## CdZnTe2 (space group R-3m)
GGA-PBE results
electronic DOS in a window of about ±0.2 eV centered on the Fermi energy: 0.478 states/eV per atom
average v_F: 5.273 10⁵ m/s

## ordered Ta0.5Nb0.5C (space group P4/mmm, No. 123)
r²SCAN results
electronic DOS in a window of about ±0.2 eV centered on the Fermi energy: 0.322 states/eV per atom
average v_F: 9.059 10⁵ m/s